DFT results

We ran DFT (r2SCAN) on La2Pd3Ge5 (Ibam) and found that its DOS at the Fermi level is 0.36 per eV per atom.
When ScHfTi (P6̄m2) is calculated with DFT (r2SCAN), the DOS at the Fermi level is 0.83 per eV per atom.
When La₃CuAl (C2/m) is calculated with DFT (r2SCAN), the DOS at the Fermi level is 0.85 per eV per atom.
We ran r2SCAN+rVV10 on Ac₄SbBr₅ (C2/m) and found that its DOS at the Fermi level is 0.29 per eV per atom.
We ran DFT (r2SCAN) on Ti₃Ag₂ (I4/mmm) and found that its DOS at the Fermi level is 0.72 per eV per atom.
When RhIrAs₆ (C2/m) is calculated with DFT (r2SCAN), the DOS at the Fermi level is 0.001 per eV per atom.
When TiTaB₄ (I4̄m2) is calculated with DFT (r2SCAN), the DOS at the Fermi level is 0.21 per eV per atom.
When Mg₂Ir₅AlB₂ (P4/mbm) is calculated with DFT (r2SCAN), the DOS at the Fermi level is 0.25 per eV per atom.
We ran DFT (r2SCAN) on Sc₃Pd₃Ge₂Si (P6̄2m) and found that its DOS at the Fermi level is 0.57 per eV per atom.
When La₂ZnSn (P4/mmm) is calculated with DFT (r2SCAN), the DOS at the Fermi level is 0.60 per eV per atom.
We ran DFT (r2SCAN) on Y₂Hf₂Sn₂N (I4/mmm) and found that its DOS at the Fermi level is 0.69 per eV per atom.
When ZrNiSiP (P4/nmm) is calculated with DFT (r2SCAN), the DOS at the Fermi level is 0.67 per eV per atom.
We ran DFT (r2SCAN) on SrAu₂In (P6₃/mmc) and found that its DOS at the Fermi level is 0.41 per eV per atom.
We ran DFT (r2SCAN) on Y₂RuPt (P4/mmm) and found that its DOS at the Fermi level is 0.35 per eV per atom.
When Au₅GeBi₂ (Cm) is calculated with DFT (r2SCAN), the DOS at the Fermi level is 0.31 per eV per atom.
We ran DFT (r2SCAN) on Sr₅Cu₄ (P6₃/mcm) and found that its DOS at the Fermi level is 0.73 per eV per atom.